Simulation summary

## B1 strontium sulfide, on the r2SCAN+rVV10 structure
AFQMC results
cohesion energy: 4.83 eV per atom
measured: cohesive energy 226 kcal/mol (298 K)

## Mo2N (dimolybdenum nitride) (#141)
r2SCAN results
cohesion energy: 5.67 eV per atom